Computed values

Crystal	Symmetry	Case	Theory	Remark	Result
intermetallic Cu$_3$Al	P6$_3$/mmc	(0001) surface, 8.4 Å slab	vdW-DF-C09	doubtful	electronic density of states near the Fermi level (within about 0.2 eV) 0.380 states/eV per atom
Au5Cu	-	(100) film, about 10 Å thick	DFT-PBEsol	doubtful	electronic density of states near the Fermi level (within about 0.2 eV) 0.368 states/eV per atom
HfTiMoNi	F-43m	(110) surface, 4.4 Å film	DFT-PBEsol	-	electronic density of states near the Fermi level (within about 0.2 eV) 0.835 states/eV per atom
Au$_2$AgInSb (gold silver indium antimonide)	P3m1	(11$\bar{2}$0) surface, 4.3 Å slab	DFT-r2SCAN	-	electronic density of states near the Fermi level (within about 0.2 eV) 0.178 states/eV per atom
intermetallic HfZr$_2$Ru$_3$	P$\bar{3}$m1	(10$\bar{1}$0) surface, 11.8 Å slab	r2SCAN+rVV10+SOC	-	electronic density of states near the Fermi level (within about 0.2 eV) 0.427 states/eV per atom
MgRhSi$_2$ (magnesium rhodium silicide)	Cmcm	(010) surface, 17.9 Å slab	DFT-r2SCAN	-	electronic density of states near the Fermi level (within about 0.2 eV) 0.226 states/eV per atom
intermetallic IrPtNi$_2$Al$_4$	I4mm	(100) surface, 6.1 Å slab	DFT-r2SCAN	-	electronic density of states near the Fermi level (within about 0.2 eV) 0.483 states/eV per atom
CaRh2Al2	P4/mbm	(100) surface, 11.1 Å film	WC	-	electronic density of states near the Fermi level (within about 0.2 eV) 0.398 states/eV per atom
intermetallic IrRhAl$_2$	Fm$\bar{3}$m	-	DFT-PBEsol	-	electronic density of states near the Fermi level (within about 0.2 eV) 0.331 states/eV per atom; Fermi velocity averaged over the Fermi surface 4.439 10⁵ m/s
Hf$_5$N$_4$ (hafnium nitride)	I4/m	(001) surface, 9.1 Å slab	DFT-r2SCAN	-	electronic density of states near the Fermi level (within about 0.2 eV) 0.392 states/eV per atom
YbCu2Si2	-	(100) film, about 8 Å thick	DFT-r2SCAN	-	electronic density of states near the Fermi level (within about 0.2 eV) 0.335 states/eV per atom
Sc6 Se5 Si1	-	thin (010)-oriented layer, ~12 Å thick ({110} of the parent cubic lattice), outermost Sc replaced by Y	DFT-r2SCAN	-	electronic density of states near the Fermi level (within about 0.2 eV) 0.532 states/eV per atom
intermetallic ScV$_2$Ga$_4$	I4/mmm	(101) surface, 12.0 Å slab	DFT-PBEsol	-	electronic density of states near the Fermi level (within about 0.2 eV) 0.835 states/eV per atom
HfZrAsP	P-3m1	(11-20) surface, 7.4 Å film	rev-vdW-DF2	-	electronic density of states near the Fermi level (within about 0.2 eV) 0.599 states/eV per atom
YNbN2	Pnma	(100) surface, 14.0 Å film	AM05	-	electronic density of states near the Fermi level (within about 0.2 eV) 0.343 states/eV per atom
UAs$_2$ (uranium arsenide)	P4/nmm	(100) surface, 7.8 Å slab	DFT (LDA)	-	electronic density of states near the Fermi level (within about 0.2 eV) 1.998 states/eV per atom; spin polarization near the Fermi level 81.80 %; largest local spin magnetic moment μ$_{spin}$ 1.310 Bohr magnetons
intermetallic RhCo	P4mm	(110) surface, 3.7 Å slab	DFT-PBEsol	-	electronic density of states near the Fermi level (within about 0.2 eV) 1.815 states/eV per atom; spin polarization near the Fermi level -20.04 %; largest local spin magnetic moment μ$_{spin}$ 1.915 Bohr magnetons
GdAl$_2$Si$_2$ (gadolinium aluminum silicide)	P$\bar{3}$m1	(11$\bar{2}$0) surface, 6.3 Å slab	DFT-r2SCAN	-	electronic density of states near the Fermi level (within about 0.2 eV) 0.270 states/eV per atom; spin polarization near the Fermi level 25.12 %; largest local spin magnetic moment μ$_{spin}$ 6.881 Bohr magnetons
intermetallic Rh$_2$AgGa$_2$	P4/mbm	-	DFT-PBEsol	-	electronic density of states near the Fermi level (within about 0.2 eV) 0.380 states/eV per atom; modulus of rigidity (Hill average) 56.82 GPa; Hill Young's modulus E$_H$ 153.9 GPa; elastic stiffness c11 232.9 GPa; elastic stiffness c12 157.3 GPa; elastic stiffness c13 129.2 GPa
intermetallic MnRh$_2$Al$_3$	P4/mmm	-	DFT-r2SCAN	-	electronic density of states near the Fermi level (within about 0.2 eV) 0.269 states/eV per atom; spin polarization near the Fermi level 3.77 %; largest local spin magnetic moment μ$_{spin}$ 3.011 Bohr magnetons
Ba5AgZn4	P4/mmm	(101) surface, 11.8 Å film	DFT-HSE06	-	electronic density of states near the Fermi level (within about 0.2 eV) 0.717 states/eV per atom
intermetallic Mg$_3$In$_2$Ga	-	thin (010)-oriented layer, ~14 Å thick ({110} of the parent tetragonal lattice), outermost Ga replaced by Pb	DFT-r2SCAN	doubtful	electronic density of states near the Fermi level (within about 0.2 eV) 0.435 states/eV per atom
intermetallic Ru$_2$PtNiAl$_4$	R$\bar{3}$m	(11$\bar{2}$0) surface, 10.5 Å slab	MS-B86bl	doubtful	electronic density of states near the Fermi level (within about 0.2 eV) 0.377 states/eV per atom
V5Sb4	I4/m	(110) surface, 13.8 Å film	DFT-r2SCAN	-	electronic density of states near the Fermi level (within about 0.2 eV) 0.692 states/eV per atom
La$_3$AuAl$_3$Si$_2$ (lanthanum gold aluminum silicide)	P$\bar{6}$2m	-	DFT-r2SCAN	-	electronic density of states near the Fermi level (within about 0.2 eV) 0.448 states/eV per atom
Ca3Mg4Sc	P4/mmm	(110) surface, 5.3 Å film	r2SCAN+D3(BJ)	doubtful	electronic density of states near the Fermi level (within about 0.2 eV) 0.980 states/eV per atom
Zr$_2$Si (zirconium silicide)	I4/mmm	(100) surface, 5.8 Å slab	r2SCAN+rVV10	-	electronic density of states near the Fermi level (within about 0.2 eV) 1.033 states/eV per atom
TaSn$_2$PtSe$_8$ (tantalum tin platinum selenide)	Pm	2D sheet, 2 layers thick	HSE06+D3(BJ)	-	electronic density of states near the Fermi level (within about 0.2 eV) 0.174 states/eV per atom
Y$_5$Bi$_4$Se (yttrium bismuth selenide)	I4/m	-	r2SCAN+SOC	-	electronic density of states near the Fermi level (within about 0.2 eV) 0.247 states/eV per atom
intermetallic MgNi$_2$In	P6$_3$/mmc	-	optB86b-vdW	-	electronic density of states near the Fermi level (within about 0.2 eV) 0.600 states/eV per atom
Mg5Pd4Ni	P4/mmm	(101) surface, 11.8 Å film	DFT-HSE06	doubtful	electronic density of states near the Fermi level (within about 0.2 eV) 0.324 states/eV per atom
intermetallic Ti$_4$Nb$_3$Pt$_2$	P$\bar{3}$m1	(0001) surface, 8.4 Å slab	DFT-r2SCAN	-	electronic density of states near the Fermi level (within about 0.2 eV) 1.666 states/eV per atom